Compound & Symmetry & System & Method & Result \\
\hline
CaZrTeO$_{6}$ & P-31c & (0001) surface plane, top layer half a layer of Ca, then 3 O & r²SCAN & outward displacement of the outermost Ca atoms relative to the slab centre -0.62 Å \\
AgZrO(AsO4) & C2/c & (110) surface, ending in Ag (out of AgAs) over O, As (out of AgAs) and O & r²SCAN & outward displacement of the outermost Ag atoms relative to the slab centre -0.43 Å \\